DFT results

| Crystal | Space group | System | Theory | Hydrogen adsorption energy calculated with the r²SCAN functional [eV] |
|---|---|---|---|---|
| monoclinic Zn₂Ir₅NbTa (0 0 1) | C2/m | slab: large | r²SCAN | 0.02 |